* ordered BeSn<sub>0.5</sub>Si<sub>0.5</sub>As<sub>2</sub> in I-4: DFT-HSE06 calculated VBM–CBM gap 1.31 eV
* WRb<sub>2</sub>O<sub>4</sub> in C2/m: AMSET without the carriers' screening of phonons (r²SCAN's bands fitted to HSE06's, with spin-orbit coupling) μ<sub>e</sub> (AMSET, 900 K) 3 cm²/Vs, maximum n-type power factor at 900 K (AMSET) 1.3 μW/(cm K²), AMSET thermopower at n = 10¹⁹ cm⁻³ and T = 900 K -370 μV K⁻¹, peak n-type ZT at 900 K with an assumed lattice thermal conductivity 0.11, electron drift mobility along the second-best axis at T = 900 K from AMSET 3 cm²/Vs, Fröhlich scattering rate for electrons in the pristine material at 900 K 1095.7 per ps
* Sc<sub>4</sub>As<sub>3</sub>S in Cmmm: linear response in r²SCAN electron-phonon mass enhancement parameter λ 0.19
* BeCdSn2P4 in I-4: r²SCAN+rVV10 lattice contribution to the thermal conductivity along a at 300 K (Boltzmann transport, r2SCAN functional) 19.30 W m⁻¹ K⁻¹, lattice thermal cond. κ<sub>latt</sub> ∥ b (T = 300 K, r2SCAN, Boltzmann eq.) 19.30 W m⁻¹ K⁻¹, r2SCAN BTE lattice thermal conductivity along c at 300 K 17.52 W m⁻¹ K⁻¹, r2SCAN BTE mean free path Λ<sub>50</sub> at 50% thermal conductivity accumulation at 300 K 423.7 nm, directionally averaged lattice thermal conductivity κ<sub>l</sub> at 300 K for a monoisotopic composition (Peierls–Boltzmann equation, r2SCAN) 20.02 W m⁻¹ K⁻¹, r2SCAN BTE 4ph share of heat-carrying phonon scattering at T = 300 K 8.1 %
* Zn<sub>2</sub>Mg<sub>4</sub>La in P4<sub>2</sub>/mnm: DFT-r2SCAN average interband ε<sub>2</sub> from 800 to 2500 nm 55.5, average C<sub>abs</sub>/V of a small sphere in water (λ = 700–1350 nm) 3.27 μm² per μm³, average C<sub>abs</sub>/V of a small sphere in water (λ = 400–700 nm) 17.1 μm² per μm³
* ZnBaOSe in P6<sub>3</sub>mc: DFT-r2SCAN mean atomic volume 23.0 Å³/atom
* Au<sub>5</sub>Si<sub>2</sub> in Cmcm: DFT-r2SCAN hyperbolic window width ΔE 0.00 eV, C* 10, L* colour parameter 84.4, a* 1, b* value 10, minimum ħω_p over polarizations 4.18 eV
* ZnCd<sub>2</sub>Te<sub>3</sub> in Imm2: DFT-HSE06 calculated VBM–CBM gap 1.73 eV